Calculated properties

1. PbSbTe3 (space group P21/m, no. 11): HSE12+SOC near-Fermi-level density of states (DOS, window half-width ≈ 0.2 eV) 0.454 states/eV per atom